DFT results

Calculations on orthorhombic LiMnPO4 [Cmcm] with r2SCAN+U yield a magnetization M of 0.0 μ_B/atom.
With r2SCAN+rVV10, we obtain for monoclinic TeSe2 [C2] a F_vib(50 K) of 20 meV atom⁻¹, a F_vib(100 K) of 13 meV atom⁻¹, a F_vib(200 K) of -16 meV atom⁻¹, a F_vib(298 K) of -56 meV atom⁻¹, a F_vib(600 K) of -222 meV atom⁻¹ and a F_vib(1000 K) of -503 meV atom⁻¹.
With r2SCAN+rVV10, we obtain for Au2SeS [Cm] a distance to the convex hull of 4 meV atom⁻¹, a cohesive energy of the solid of 3.44 eV/atom, a mass density of 9.32 g/cm^3 and an E_form (SOC) of -0.082 eV/atom.
With r2SCAN + SOC, we obtain for electron transport in orthorhombic InOCl [Pmmn] a 600 K Seebeck coefficient when doped to 1e+18 carriers per cubic centimeter of -450 μV/K, a 600 K Seebeck coefficient when doped to 1e+19 carriers per cubic centimeter of -257 μV/K and a 600 K Seebeck coefficient when doped to 1e+20 carriers per cubic centimeter of -96 μV/K.
With r2SCAN, we obtain for MoCr2Si6 [C222] a F_vib(50 K) of 59 meV atom⁻¹, a F_vib(100 K) of 58 meV atom⁻¹, a F_vib(200 K) of 51 meV atom⁻¹, a F_vib(298 K) of 37 meV atom⁻¹, a F_vib(600 K) of -47 meV atom⁻¹ and a F_vib(1000 K) of -214 meV atom⁻¹.
With HSE06, we obtain for electron transport in cubic TmRh3C [Pm-3m] a 300 K Seebeck coefficient when doped to 1e+18 carriers per cubic centimeter of -6 μV/K, a 300 K Seebeck coefficient when doped to 1e+19 carriers per cubic centimeter of -6 μV/K, a 300 K Seebeck coefficient when doped to 1e+20 carriers per cubic centimeter of -7 μV/K and a 300 K Seebeck coefficient when doped to 1e+21 carriers per cubic centimeter of -12 μV/K.
Calculations on monoclinic CrSb2S6 [C2/m] (at a temperature of 600 K) with r2SCAN+rVV10 yield a median group velocity of heat-carrying phonons along the direction of highest thermal conductivity of 2.2 km/s and a median lifetime of heat-carrying phonons along the direction of highest thermal conductivity of 5.0 ps.
Calculations on Sr4AlMoO8 [Cmmm] with r2SCAN+U (remark: has imaginary modes) yield a min. phonon freq. (imag. as negative) of -319 cm⁻¹ and a highest phonon frequency ω_max of 835 cm⁻¹.
Calculations on monoclinic ZnMnIn4S8 [Cm] with r2SCAN+rVV10 and PBEsol+U (remark: signs depend on the cell's orientation) yield a piezo constant e31 of -0.03 C m⁻², a piezo constant e32 of -0.05 C m⁻², a piezo constant e33 of 0.04 C m⁻² and a piezo constant e35 of 0.01 C m⁻².
Calculations on Sc4AsP3 [Cmmm] with r2SCAN yield an unscreened plasma energy ħω_pl of 2.5 eV, a vF,rms of 0.67 ×10⁶ m/s, a logarithmic average phonon frequency ω_log of 30 meV, an α²F(ω)/ω-weighted RMS phonon energy of 33 meV, a λ⟨ω²⟩ of 120 meV² and a phonon energy at which the cumulative electron-phonon coupling λ(ω) reaches half its total of 35 meV.
With r2SCAN, we obtain for Hf2V3Ir [R-3m] a plasma energy ħω_p along a of 3.0 eV and a c-axis plasma frequency of 3.4 eV.
With r2SCAN + SOC, we obtain for valence-band holes in ε-Bi2O3 [Pccn] a 600 K Seebeck coefficient when doped to 1e+18 carriers per cubic centimeter of 685 μV/K, a 600 K Seebeck coefficient when doped to 1e+19 carriers per cubic centimeter of 487 μV/K, a 600 K Seebeck coefficient when doped to 1e+20 carriers per cubic centimeter of 296 μV/K and a 600 K Seebeck coefficient when doped to 1e+21 carriers per cubic centimeter of 141 μV/K.
With HSE06 + SOC, we obtain for holes in LiBiF4 [I41/a] a 600 K Seebeck coefficient when doped to 1e+18 carriers per cubic centimeter of 741 μV/K, a 600 K Seebeck coefficient when doped to 1e+19 carriers per cubic centimeter of 543 μV/K, a 600 K Seebeck coefficient when doped to 1e+20 carriers per cubic centimeter of 345 μV/K and a 600 K Seebeck coefficient when doped to 1e+21 carriers per cubic centimeter of 154 μV/K.
Calculations on orthorhombic TaPt2 [Cmcm] (at a temperature of 300 K) with r2SCAN (remark: metallic, and in good metals electrons carry most of the heat; the lattice part leaves out scattering by electrons, so may be too high) yield an electronic heat conductivity λe at 300 K by the Wiedemann–Franz–Lorenz law of 32 W/(m K), a lattice contribution to the thermal conductivity parallel to a of 2.8 W/(m K), a lattice thermal conductivity along [010] of 2.7 W/(m K) and a c-axis lattice thermal conductivity of 2.8 W/(m K).
Calculations on orthorhombic WMoTe4 [Cmm2] with r2SCAN + SOC (remark: The undoped crystal's own electrons and holes change the coefficient by 10 μV/K or more up to 10¹⁹ per cm³ at 900 K, and the second set's often at heavier doping and lower temperature too. Those values hang on the gap, and on giving electrons and holes the same relaxation time. r2SCAN usually makes a gap too narrow. HSE06 gives these bands a gap of 1.07 eV) yield a ratio of a-axis electrical conductivity to relaxation time at 600 K without doping of 0.0027 ×10¹⁸ per Ω m s, a ratio of a-axis electrical conductivity to relaxation time at 900 K without doping of 0.079 ×10¹⁸ per Ω m s, an intrinsic σ/τ along b at 600 K of 0.0012 ×10¹⁸ per Ω m s, an intrinsic σ/τ along b at 900 K of 0.038 ×10¹⁸ per Ω m s, a c-axis electrical conductivity per relaxation time σ/τ of the undoped material at 600 K of 0.0032 ×10¹⁸ per Ω m s and a c-axis electrical conductivity per relaxation time σ/τ of the undoped material at 900 K of 0.094 ×10¹⁸ per Ω m s.
With HSE06 + SOC, we obtain for holes in Ag2SO3 [P21/c] a 600 K Seebeck coefficient when doped to 1e+18 carriers per cubic centimeter of 706 μV/K, a 600 K Seebeck coefficient when doped to 1e+19 carriers per cubic centimeter of 508 μV/K, a 600 K Seebeck coefficient when doped to 1e+20 carriers per cubic centimeter of 311 μV/K and a 600 K Seebeck coefficient when doped to 1e+21 carriers per cubic centimeter of 130 μV/K.